Q: What does DFT-r2SCAN give for perite PbBiO2Cl?
A: The mean on site force constant (Pb) is 105 N/m, the mean on site force constant (Bi) is 218 N/m, the mean on site force constant (O) is 139 N/m and the mean on site force constant (Cl) is 27 N/m.

Task: estimate the DFT-r2SCAN result for Zn2P2S7 (C2, #5).
Answer: mean on site force constant (Zn) 101 N/m, mean on site force constant (P) 362 N/m and mean on site force constant (S) 164 N/m

Q: What does r²SCAN + SOC give for δ-yttrium sesquisulfide?
A: The undoped conductivity over relaxation time (best conducting, 900 K) is 7.3e-05 ×10¹⁸ per Ω m s, the undoped conductivity over relaxation time (second, 900 K) is 2.1e-05 ×10¹⁸ per Ω m s and the undoped conductivity over relaxation time (third, 900 K) is 7.3e-06 ×10¹⁸ per Ω m s.

Q: What does DFT-r2SCAN give for Lu2GeO5 (C2/c, #15) (T = 300 K)?
A: The frequency below which heat is carried (50%) is 45 cm-1 and the frequency below which heat is carried (90%) is 166 cm-1.

Q: What does DFT-r2SCAN give for BiCrO4F (C2/m)?
A: The nearest neighbours (Cr–O) is 1.60 Å and the nearest neighbours (Bi–F) is 2.20 Å.

Task: estimate the DFT-r2SCAN result for SrAlIO6 (P-31c, #163) (T = 600 K).
Answer: median free path (heat carriers) 14 nm, median speed (heat carriers) 3.1 km/s and median lifetime (heat carriers) 4.7 ps

Q: What does r²SCAN and r²SCAN+rVV10 give for Y2Ag2Te3Se (Cm, #8) (remark: signs depend on the cell's orientation)?
A: The Pockels coefficient (r13) is -0.52 pm/V, the Pockels coefficient (r42) is -0.25 pm/V, the Pockels coefficient (r62) is 0.17 pm/V and the Pockels coefficient (r21) is -0.07 pm/V.

Q: What does r²SCAN+U give for Ba2FeTaO6 (Fm-3m) (at 600 K)?
A: The frequency below which heat is carried (50%) is 84 cm-1 and the frequency below which heat is carried (90%) is 325 cm-1.

Task: estimate the DFT-r2SCAN result for Cu2MgO4 (R3m, #160).
Answer: rms displacement along one axis at 298 K (Cu) 0.068 Å, rms displacement along one axis at 298 K (Mg) 0.075 Å and rms displacement along one axis at 298 K (O) 0.078 Å

Task: estimate the r²SCAN + SOC result for conduction-band electrons in α-LiNbWO6.
Answer: Seebeck coefficient at 300 K (doping 1e+18 per cm³) -725 μV/K, Seebeck coefficient at 300 K (doping 1e+19 per cm³) -528 μV/K, Seebeck coefficient at 300 K (doping 1e+20 per cm³) -334 μV/K and Seebeck coefficient at 300 K (doping 1e+21 per cm³) -162 μV/K

Q: What does DFT-r2SCAN give for W5Ge3 (I4/mcm, #140) (T = 600 K) (remark: metallic, and in good metals electrons carry most of the heat; the lattice part leaves out scattering by electrons, so may be too high)?
A: The lattice thermal conductivity is 2.3 W/(m K), the isotopically pure lattice thermal conductivity is 2.4 W/(m K), the lattice thermal conductivity in 100 nm grains is 2.0 W/(m K), the lattice thermal diffusivity is 0.86 mm²/s, the isochoric heat capacity is 2.70 MJ/(m³ K) and the heat capacity weighted anharmonic linewidth percent of frequency is 3.2.

Task: estimate the DFT-r2SCAN result for cubic dititanium carbide (T = 600 K).
Answer: cubic forces at classical thermal displacements percent of harmonic 17, four phonon percent of heat carrying phonons scattering 5 and tunnelling percent of conductivity 2

Q: What does DFT-r2SCAN give for Cu2MgSnS4 (copper magnesium tin sulfide) (I-42m, #121) (T = 300 K)?
A: The lattice thermal conductivity within one 100 nm grain (a) is 2.8 W/(m K), the lattice thermal conductivity within one 100 nm grain (b) is 2.8 W/(m K) and the lattice thermal conductivity within one 100 nm grain (c) is 2.3 W/(m K).

Q: What does r²SCAN+U give for SrNiPuO6 (C2/c, #15) (T = 600 K)?
A: The lattice thermal conductivity (a) is 2.7 W/(m K), the lattice thermal conductivity (b) is 2.7 W/(m K) and the lattice thermal conductivity (c) is 1.7 W/(m K).

Task: estimate the r²SCAN + SOC result for conduction-band electrons in alpha-trizinc bis(orthophosphate).
Answer: Seebeck coefficient at 600 K (doping 1e+18 per cm³) -482 μV/K, Seebeck coefficient at 600 K (doping 1e+19 per cm³) -287 μV/K and Seebeck coefficient at 600 K (doping 1e+20 per cm³) -117 μV/K

Task: estimate the DFT-r2SCAN result for RhSb (Pnma).
Answer: rms displacement along one axis at 0 K (Rh) 0.037 Å and rms displacement along one axis at 0 K (Sb) 0.033 Å

Task: estimate the r²SCAN+U result for Mn4Nb2O9 (P-3c1, #165).
Answer: rms displacement at 298 K (Mn, c) 0.092 Å, rms displacement at 298 K (Mn, perpendicular to c) 0.079 Å, rms displacement at 298 K (Nb, c) 0.062 Å, rms displacement at 298 K (Nb, perpendicular to c) 0.069 Å, rms displacement at 298 K (O, c) 0.089 Å and rms displacement at 298 K (O, perpendicular to c) 0.081 Å

Task: estimate the r²SCAN+U result for T′-La-438 (T = 600 K).
Answer: frequency below which heat is carried (50%) 80 cm-1 and frequency below which heat is carried (90%) 384 cm-1

Q: What does r²SCAN+U+rVV10 give for Co(NO3)2·2H2O (P2_1/c, #14)?
A: The highest phonon frequency is 3687 cm-1, the highest longitudinal phonon frequency at gamma is 3687 cm-1, the mean phonon frequency is 842 cm-1, the Debye temperature of the mean phonon frequency is 1615 K, the widest phonon gap is 1863 cm-1 and the zero point energy is 156.6 meV/atom.

Q: What does r²SCAN+rVV10 give for rock-salt lead monoselenide (Fm-3m, #225)?
A: The highest phonon frequency is 156 cm-1, the highest longitudinal phonon frequency at gamma is 148 cm-1, the mean phonon frequency is 82 cm-1, the Debye temperature of the mean phonon frequency is 158 K, the widest phonon gap is 0 cm-1 and the zero point energy is 15.3 meV/atom.
In experiments on it, the zone-centre LO phonon is 133 cm⁻¹ (NaCl type, 300 K) and the Debye temperature is 141 K (rock-salt).

Task: estimate the DFT-r2SCAN result for Ca5Al2Si2N8 (Pbcn, #60).
Answer: electronic permittivity 4.77, ionic permittivity 11.4, refractive index 2.18, birefringence 0.036, reflectance below the gap 0.138 and electronic polarisability 29.1 Å³ per formula unit

Q: What does r²SCAN + SOC give for Cu2SiO3 (Imm2, #44) (remark: The undoped crystal's own electrons and holes change the coefficient by 10 μV/K or more up to 10¹⁸ per cm³ at 600 K and up to 10¹⁹ at 900 K, and the second set's often at heavier doping and lower temperature too. Those values, of which some even have their sign reversed, hang on the gap, and on giving electrons and holes the same relaxation time. r2SCAN usually makes a gap too narrow. HSE06 gives these bands a gap of 2.34 eV; The holes are so heavy that they may hop rather than move in bands, which the calculation assumes)?
A: The undoped carriers of each sign (600 K) is 3.2e+16 per cm³ and the undoped carriers of each sign (900 K) is 1.3e+18 per cm³.

Task: estimate the DFT-r2SCAN result for orthorhombic distrontium germanide (Pnma, #62).
Answer: static dielectric constant 25

Q: What does DFT-r2SCAN give for ScTiSbO6 (P-31c, #163) (T = 300 K)?
A: The frequency below which heat is carried (50%) is 74 cm-1 and the frequency below which heat is carried (90%) is 223 cm-1.